Calculated properties

We ran HSE06 on a regular Si–Si bond with an extra F near the interface of SiO$_2$ on Si$_{0.25}$Ge$_{0.75}$(001) at its own relaxed lattice constant (0.7 Å into the Si0.25Ge0.75 from interface 2) (remark: one site in one model; shallow levels aren't counted; the passivant doesn't stay bonded at the defect; the defect moves or rebonds away from this site) and found that its q(E$_F$ = E$_{VBM}$), Si$_{0.25}$Ge$_{0.75}$ is 1 e and its stable charge q at the Si$_{0.25}$Ge$_{0.75}$ conduction-band edge Fermi level position is -1 e.